crystal & system & functional & remark & anharmonic wavenumber (Morse estimate) [cm-1] \\
\hline
amorphous SiO₂ slab bearing 4.1 OH per square nanometer of surface & band of the O-H stretch of hydrogen-bonded OH bonded to Si (one mode per cell) at the reacting site after the step O-H* + SiPh(OMe)3 → O-SiPh(OMe)2* + MeOH, 1.5 nm² supercell & r2SCAN+rVV10 & such values missed their lab check in r2SCAN+rVV10; one small patch, and a learned potential made the glass; the product may have lower forms; rough for a hydrogen-bonded group & 3232 \\
β-Si₃N₄(0001) functionalized with NH₂ at 6.0/nm² and NH at 6.0/nm² & band of the antisymmetric N-H stretch of hydrogen-bonded NH2 bonded to two Si (one mode per cell) at the reacting site after the step N-MoF5* + NH3 → N-MoF4(NH2)* + HF (earlier: MoF6 binds at N-H and loses F as HF; one surface proton had also moved), 1.5 nm² supercell & r2SCAN+rVV10 & such values missed their lab check in r2SCAN+rVV10; the product may have lower forms; rough for a hydrogen-bonded group & 2914 \\